Simulation summary

Compound & Space group & Method & 450 nm reflectance [%] & 550 nm reflectance [%] & 633 nm reflectance [%] & 650 nm reflectance [%] \\
\hline
Au1 Rh2 Sn1 & Fm-3m, no. 225 & r2SCAN meta-GGA & 46 & 51 & 58 & 59 \\
Al6 Ti1 V1 & P4/mmm, no. 123 & r2SCAN meta-GGA & 53 & 56 & 52 & 51 \\
Nb1 Pt2 Se3 & P2$_1$/m, no. 11 & r²SCAN+rVV10 & 42 & 43 & 40 & 39 \\
Ba1 Sb3 Zn3 & R-3, no. 148 & r²SCAN+rVV10 & 37 & 36 & 32 & 32 \\
strontium monocarbide & C2/m, no. 12 & r²SCAN+rVV10 & 10 & 44 & 59 & 60 \\
Y2RuAl3 & R-3m & r2SCAN meta-GGA & 50 & 47 & 57 & 57 \\
Y5ON4 & Immm & r2SCAN meta-GGA & 19 & 9 & 2 & 2 \\
Al1 Ba1 Pd1 & P2$_1$3, no. 198 & r2SCAN meta-GGA & 45 & 56 & 55 & 54 \\